Compound  System  Theory  Remark  Vertical level above valence band of amorphous La2O3 (charge +1 to +2) [eV]  Relaxation energy after the vertical transition (charge +1 to +2) [eV]  Mass-weighted displacement ΔQ between the charge states (+2/+1) [amu^½ Å]
near-interface oxygen vacancy in a-La$_{2}$O$_{3}$/a-SiO$_{2}$  2.9 Å into the amorphous La2O3 from interface 2, at a site bonded to 4 La  HSE06  one site in one model; the glass itself may hold the carrier; includes a wider rearrangement of the stack; the carrier is trapped on other atoms nearby; not converged with the cell's size; a lower structure may be missing; this method missed its lab check; includes rebonding  2.72  1.13  4.5